(1 3 0) Cu8InGa7O16 surface (#12) by r2SCAN -> surface energy σ 0.95 J/m²
(1 1 6) KAu2Zn2 surface (#139) by r2SCAN+rVV10 -> surface energy σ 0.74 J/m²
(1 0 2) ThCr2Si2C surface (#123), spin-paired calculation by LDA -> surface energy σ 2.36 J/m²
(1 0 2) In2BiAs surface (#122) by r2SCAN+rVV10 -> surface energy σ 0.53 J/m²
Nb3B2 (P4/mbm), (301) surface by r2SCAN -> surface energy σ 3.22 J/m²
(2 4 1) KPb3Te4 surface (#65) by r2SCAN+rVV10 -> surface energy σ 0.29 J/m²
(10-10) Bi3OTe3 surface (#176) by r2SCAN+rVV10 -> surface energy σ 0.41 J/m²
(0 1 0) Ge8Si15CS48 surface (#1) by r2SCAN -> surface energy σ 0.37 J/m²